Calculated properties

Calculations on Cu replacing Pb in Cs2PbO2 (P-1) with r2SCAN+rVV10, against HSE06's band edges yield an E_C − E_D of 2.54 eV, an energy of the defect's acceptor level (E_VBM = 0) of 1.26 eV and a depth ΔE of the deepest defect level from the closer of E_c and E_v of 1.26 eV.

Calculations on an interstitial Na atom in CaMgTi2O6 (R3) with r2SCAN, against HSE06's band edges yield an E_C − E_D of 1.00 eV, an energy of the defect's acceptor level (E_VBM = 0) of 4.79 eV and a depth ΔE of the deepest defect level from the closer of E_c and E_v of 1.00 eV.

With r2SCAN+rVV10, against HSE06's band edges, we obtain for an interstitial As atom in Ga7Te10 (R32) an E_C − E_D of 0.86 eV, an energy of the defect's acceptor level (E_VBM = 0) of 0.73 eV and a depth ΔE of the deepest defect level from the closer of E_c and E_v of 0.73 eV.

Calculations on Sn replacing Se in ordered CdTe0.5Se0.5 (P-4m2) with r2SCAN+rVV10, against HSE06's band edges yield an E_C − E_D of 0.92 eV, an energy of the defect's acceptor level (E_VBM = 0) of 1.12 eV, a depth ΔE of the deepest defect level from the closer of E_c and E_v of 0.43 eV, a defect-related photoluminescence (PL) peak energy of 0.68 eV and a classical capture barrier height in the configuration coordinate diagram of 0.48 eV.

Calculations on Ga replacing Hf in PbHfS3 (Pnma) with r2SCAN, against HSE06's band edges (remark: relaxed again to a volume 9% larger than its try's) yield an E_C − E_D of 1.56 eV, a depth ΔE of the deepest defect level from the closer of E_c and E_v of 0.60 eV and a Ga acceptor level above the valence band maximum of 0.60 eV.

With r2SCAN, against HSE06's band edges, we obtain for Cr replacing Si in 4H-SiC (P63mc) an E_C − E_D of 2.64 eV, a depth ΔE of the deepest defect level from the closer of E_c and E_v of 0.50 eV and an energy of the defect's acceptor level (E_VBM = 0) of 2.68 eV.

Calculations on Cr on Al's site in BaAlBO4 (Cm) with r2SCAN, against HSE06's band edges yield an E_C − E_D of 2.82 eV, an energy of the defect's acceptor level (E_VBM = 0) of 4.13 eV and a depth ΔE of the deepest defect level from the closer of E_c and E_v of 2.82 eV.

With r2SCAN, against HSE06's band edges, we obtain for Ga replacing Zn in Zn2PN3 (Cmc21) an E_C − E_D of 0.12 eV, an energy of the defect's acceptor level (E_VBM = 0) of 4.13 eV and a depth ΔE of the deepest defect level from the closer of E_c and E_v of 0.12 eV.

Calculations on Nb replacing W in CsLaW2O8 (C2/c) with r2SCAN, against HSE06's band edges yield an E_C − E_D of 3.96 eV, a depth ΔE of the deepest defect level from the closer of E_c and E_v of 1.30 eV, an energy of the defect's acceptor level (E_VBM = 0) of 1.30 eV, a classical capture barrier height in the configuration coordinate diagram of 2.93 eV and a photon energy at the acceptor emission maximum of 3.24 eV.

With r2SCAN, against HSE06's band edges, we obtain for interstitial Ca in Ba2Si5N8 (Pmn21) an E_C − E_D of 0.29 eV and a depth ΔE of the deepest defect level from the closer of E_c and E_v of 1.13 eV.

With r2SCAN, against HSE06's band edges, we obtain for Nb replacing Mo in beta′-MoO3 an E_C − E_D of 1.59 eV, a depth ΔE of the deepest defect level from the closer of E_c and E_v of 1.24 eV and a dopant acceptor level above the VBM of 1.24 eV.

With r2SCAN, against HSE06's band edges, we obtain for an interstitial Ag atom in ordered ZnSn0.5Si0.5P2 (I-4) an E_C − E_D of 0.16 eV, an energy of the defect's acceptor level (E_VBM = 0) of 1.78 eV and a depth ΔE of the deepest defect level from the closer of E_c and E_v of 0.16 eV.